compound; case; functional; remark; result
β-ZrF4(100) surface; ligand transfer F* + SiCl4 → Cl* + SiFCl3, which hands Cl to a top Zr atom (originally bonded to 6 F), periodic surface cell, 1.54 nm² in area; r²SCAN+rVV10; -; "Bader charge of the reacting Zr atom at the transition state 2.85 e; Bader charge of the reacting F atom at the transition state -0.84 e; Bader charge of the reacting Si atom at the transition state 3.02 e; Bader charge of the reacting Cl atom at the transition state -0.68 e"
β-Si3N4(0001) with 6.0 surface NH2 and 6.0 surface NH species per square nanometre; "reaction N-Zr(NMe2)3* + NH3 → N-Zr(NH2)(NMe2)2* + HNMe2 (co-reactant's ligand exchange; following N-H* + Zr(NMe2)4 → N-Zr(NMe2)3* + HNMe2; the grafted Zr is bonded to one NH and one NH2 of the surface), slab model with a 1.50 nm² lateral cell"; r²SCAN+rVV10; the saddle covers only part of the step; Bader charge of the reacting Zr atom at the transition state 2.43 e